First-principles data

compound	functional	remark	E_seg relative to the most stable bulk Ir site (negative = bound) [eV]
Al diffusion along the Σ7 (321)[-111] symmetric tilt grain boundary in fcc Ir	RPBE	the same calculation in r2SCAN missed its lab check	-0.12